Crystal & System & Theory & Remark & Result \\
\hline
the aqueous conversion of [Zn(C2HO4)(H2O)4]⁺ (octahedral, singlet, ligand bound by 2 carboxyl O, protonated at carboxyl O) to [Zn(C2HO4)(H2O)5]⁺ (octahedral, singlet, ligand bound by 1 carboxyl O, protonated at carboxyl O) & balanced by liquid water; ligand, in any protonation state: oxalate & ωB97M-V/SMD//B3LYP-D4 with 12 explicit outer waters and a learned potential's vibrations & not checked against measurements; unsure by about 10 kJ/mol & standard Gibbs energy change (ΔG°, 25 °C) 4.0 kJ mol⁻¹ \\
amorphous Al$_2$O$_3$ with 7.2 OH per 100 Å² of surface & reaction SiMe2(nBu)(NMe2) → SiMe2(nBu)* + NMe2* (SiMe2(nBu)(NMe2) = butyl(dimethylamino)dimethylsilane), 2.22 nm² periodic slab model & rev-vdW-DF2//r2SCAN+rVV10 & r2SCAN+rVV10 missed its lab check on barriers; one patch of a glass that a learned potential made; the slab has a lower form & transition-state energy relative to the adsorbed state 1.51 eV; saddle-point energy relative to the isolated reactants 0.26 eV \\
amorphous In-Ga oxide (In:Ga = 1:2) & O atom (bonded to 1 In and 2 Ga at 1.81 to 2.05 Å), defect-free, quenched sample 1 & LAK on r2SCAN geometries & such values missed their lab check; a learned potential made the glass & ¹⁷O quadrupole coupling C_Q (eQV_zz/h) 5.08 MHz \\
bond-breaking step that turns adsorbed ScI$_3$ into adsorbed ScI$_2$ plus iodine adatom on Al/Sc-terminated Al$_3$Sc(111) & - & optB88-vdW//rev-vdW-DF2 & the same calculation in rev-vdW-DF2 missed its lab check & activation energy (E$_a$) relative to the adsorbed reactant state 0.71 eV; E$_{TS}$ relative to the gas-phase reactant -2.94 eV \\
Ruddlesden-Popper Sr3Ti2O7 with 4 Pb for Sr in 2 formula units & lowest arrangement found, stress-free, space group C2/m & DD-PBE0 on r2SCAN+rVV10 geometries & not checked against measurements; functionals give different space groups & computed band gap E$_g$ 3.49 eV \\
tetragonal (P42/nmc) ZrO2 with Sb on 18.8% of the cation sites and compensating vacancies on 4.69% of the O sites & stress-free, one quasi-random Zr26Sb6O61 cell & PBEsol & not checked against measurements; the tetragonal cell is distorted, and is tetragonal only on average & average high-frequency dielectric constant ε$_∞$ 5.85 \\
amorphous SiO$_2$ with 4.1 OH per 100 Å² of surface & reaction [CHO2]* + Hf(NMe2)4 → NMe2* + [CHO2]Hf(NMe2)3 (Hf(NMe2)4 = tetrakis(dimethylamido)hafnium) at a full inhibitor layer of HCOOH (bound by HCOOH + OH* → CHO2* + H2O; 4.1 per nm²), 1.45 nm² periodic slab model & ωB97M-V//r2SCAN+rVV10 & not checked against measurements; one patch of a glass that a learned potential made; the slab has a lower form & E(adsorbed products) − E(separated reactants) -1.95 eV; ΔE$_{rxn}$ (separated reactants → separated products) -1.19 eV \\
a free-standing (010) film of 6 cation layers cut from monoclinic (P21/c) Hf0.5Zr0.5O2 & Hf and Zr in alternate planes, with 2 HCl taken up on each face per 27 Å² cell & r2SCAN+rVV10 & not checked against measurements & average cation–Cl bond length for surface Cl coordinated to 1 cation 2.48 Å; ⟨q$_{Bader}$⟩ for surface Cl coordinated by 1 cation -0.66 e; mean d(M–Cl_2c) at the surface 2.60 Å; mean Bader charge q$_B$ of μ_2-Cl at the surface -0.66 e; mean d(M–O_3c) at the surface 2.10 Å; mean Bader charge q$_B$ of μ_3-O at the surface -1.30 e \\